Computed values

Nb3TeS5 (P31m) by PBEsol+DMFT -> largest local d moment surviving at long times in the paramagnet 0.153 μB, largest instantaneous d-shell magnetic moment 1.693 μB, mass enhancement m*/m 1.113
MnPd (P4/mmm), +0.75% uniaxial strain along [001] by PBEsol -> total magnetic moment per atom 0.0 Bohr magnetons per atom
C6H18SSi2 (C2/c), at a pressure of 8 GPa by rVV10 -> electron effective mass m* 0.61 m₀
AlBP2 (R3m), same cell size and shape as AlBAs2 by HSE06 -> calculated direct band gap 1.943 eV